First-principles data

NbCrS2O10 in P4 was studied in PBEsol, where its total magnetic moment per atom equals 0.19 Bohr magnetons per atom.